Computed values

| formula | space group | functional | result |
|---|---|---|---|
| CsCuSe4 | P2_12_12_1, #19 | r²SCAN | density 4.69 g/cm^3; energy relative to competing phases -6 meV/atom; atomisation energy per atom 2.96 eV/atom |
| CdZnNCl | Pnma, #62 | r²SCAN | density 4.83 g/cm^3; atomisation energy per atom 2.65 eV/atom |
| BeZn2P2 | P4_2/nmc, #137 | r²SCAN | density 4.06 g/cm^3; energy relative to competing phases 30 meV/atom; atomisation energy per atom 2.97 eV/atom |
| FeNiPdPt | P4_2/mmc, #131 | r²SCAN | density 12.90 g/cm^3; energy relative to competing phases 17 meV/atom; atomisation energy per atom 4.99 eV/atom; electronic density of states at the Fermi level N(EF) 0.59 per eV per atom |